orthorhombic ZnMoTeO6 [P21212, no. 18]; r²SCAN+rVV10 and r²SCAN; largest longitudinal e 0.07 C/m²; largest longitudinal d 1.3 pC/N; largest shear d 5.6 pC/N; size of hydrostatic d 0.0 pC/N; largest longitudinal g 9.5 mV m/N; largest thickness coupling k2 0.0 %